At the r²SCAN on HSE06 geometries level, carbon incorporated on the oxygen sublattice complexed with lanthanum incorporated on the hafnium sublattice in ordered Hf0.5Zr0.5O2 [Pc, monoclinic] (polar orthorhombic phase, Hf and Zr in alternate (001) planes, charge 0, spin 1/2, on the O site with 2 Hf and 2 Zr at a mean 2.19 Å, about C1 symmetry, nucleus: Zr with 7 O at 2.00 to 2.58 Å and 1 C at 2.15 Å, 2.15 Å from the atom with the most spin) (remark: this charge is never the stable one; the isotropic part is numerically unsure by about 3 MHz; the isotropic part lacks core polarization; in a test radical the isotropic part was over 25% off the all-electron value) shows an isotropic component of the ⁹¹Zr hyperfine tensor of 10.1 MHz.
At the LAK on r²SCAN geometries level, Pb-doped Si3Ge (P-4m2, 1.5×10²¹ cm⁻³, 12.5% of Ge sites substituted) (neutral dopants arranged periodically in an ordered alloy, fixed undoped r2SCAN cell, without spin-orbit interaction) (remark: not checked against measurements) shows a computed energy gap of the pure host crystal of 0.929 eV and a computed doped-supercell band gap (filled to empty bands, sampled k-points) of 0.694 eV.